Computed values

monoclinic ordered As$_2$Te$_2$Se$_{0.5}$S$_{0.5}$ (P2/m)
functional: r2SCAN+rVV10
volume: 26 Å³/atom

tetragonal Pt$_4$Co (I4/mmm)
functional: PBEsol+SOC
magnetic moment: 0.6 μB/atom

VIr2Rh (P4/mmm), +1% biaxial strain in the (110) plane
functional: HSE06
remark: without LO-TO splitting
highest zone-center phonon: 230 cm-1

rhombohedral ordered AlAs$_{0.5}$Sb$_{0.5}$ (R3m), +3% strain along the [0001] axis, no transverse cell relaxation
functional: HSE06
computed band gap: 1.0 eV

rhombohedral ordered In$_{0.5}$Al$_{0.5}$P$_{0.5}$Sb$_{0.5}$ (R3m)
functional: PBEsol
remark: without LO-TO splitting
highest zone-center phonon: 336 cm-1

orthorhombic ordered LaBr$_2$I$_{0.5}$Cl$_{0.5}$ (Amm2), shear strain of +2.4% between the [010] and [100] directions
functional: PBEsol
static dielectric constant: 9

Hf3SSe4Te (P3m1)
functional: rVV10
lowest optical phonon at the zone centre (negative if imaginary): 17.88 cm⁻¹

CaO (quicklime), [110] axis strained uniaxially by +3%
functional: HSE06
computed band gap: 5.2 eV
lab value: unstrained CaO (rocksalt, Fm-3m): band gap 6.9 eV

trigonal Zn$_2$V$_3$TaC$_2$ (P3m1)
functional: WC
computed band gap: 0.0 eV

CsHgF (P4/nmm)
functional: r2SCAN
formation energy: -1.8 eV/atom

monoclinic ordered K$_{0.5}$Rb$_{1.5}$TlI$_3$ (C2)
functional: PET-MAD-S 1.6 (machine-learned potential)
transverse speed of sound in a polycrystal: 1.176 km/s
elastic Debye temperature: 108.0 K

rhombohedral TaCu$_3$Se$_3$Te (R3m)
functional: r2SCAN
density: 6.455 g/cm³
mean distance to the nearest neighbour: 2.462 Å
lattice constant a: 8.195 Å
lattice constant c: 9.769 Å
mean distance from Se to its 4 nearest neighbours: 2.452 Å

orthorhombic Sn$_2$Pd (Pnnm)
functional: BEEF-vdW
lowest optical phonon at the zone centre (negative if imaginary): 38.48 cm⁻¹

orthorhombic PtRhMoW (Pmmm)
functional: PET-OMAD-S (machine-learned potential)
shear modulus (Hill average): 157.6 GPa
Young's modulus (Hill average): 398.6 GPa
Poisson's ratio (Hill average): 0.265
longitudinal speed of sound in a polycrystal: 5.482 km/s
transverse speed of sound in a polycrystal: 3.100 km/s
elastic Debye temperature: 419.7 K

hexagonal PtSc$_3$Y$_3$Si$_2$ (P$\bar{6}$2m)
functional: PBEsol
bulk modulus: 85 GPa

monoclinic ordered Hf$_{0.25}$Ti$_{0.75}$S$_{0.75}$Se$_{1.25}$ (Pm)
functional: r2SCAN+D3(BJ)
density: 5.186 g/cm³
mean distance to the nearest neighbour: 2.488 Å
lattice constant a: 6.138 Å
lattice constant b: 3.546 Å
lattice constant c: 11.96 Å
β of the conventional cell: 90.10 °